- Rb2K2ZnP2 [R-3m, #166], +2.4% [1-100] uniaxial strain: LDA energy relative to the unstrained cell 1.790 meV/atom, uniaxial stress, positive in tension 0.685 GPa
- Ta3MoSe8 [Imm2, #44], +0.5% [100] uniaxial strain: rev-vdW-DF2 volume 21.8 Å³ per atom
- AgPt7 [R-3m, #166], under 7.5 GPa: r2SCAN density of states within about 0.2 eV of the Fermi level 1.435 states/eV per atom
- ordered Si0.5Sn0.5 [Pm-3m, #221]: PET-OMat-S (machine-learned potential) volume 21.5 Å³ per atom
- Ir2Sn2SeS [Pc], +2.4% biaxial strain in the (010) plane: r2SCAN calculated smallest direct gap 0.876 eV
- TaMoCo4Al2 [P4/mmm, #123], (001) biaxial strain, ε = -1.5%: r2SCAN calculated band gap 0.00 eV
- Mn2Ni3 [R-3m, #166], (10-10) in-plane biaxial strain of -3.6%, no out-of-plane cell relaxation: r2SCAN spin polarisation near the Fermi level -21.56 %
- LiAlC [P63/mmc, #194]: PET-OMAD-S (machine-learned potential) volume 11.8 Å³ per atom